DFT results

r²SCAN+rVV10 run on clean C54-TiSi2(001), surface Si atom (bonded to Si and 4 Ti, and to Al of the adsorbate; 0.2 Å below the adsorbate-free surface's top heavy atom) beside reacted AlMe2Cl (inserted into a surface bond), θ = 0.64 nm⁻² (remark: the thin slab distorts; the surface is metastable, as it has a lower form; other products may be lower) finished: internuclear distance of the silicon-silicon bond = 2.37 Å, shortest Si-Ti bond distance = 2.55 Å, longest Si–Ti bond length = 2.77 Å, surface–adsorbate Si–Al bond length = 2.65 Å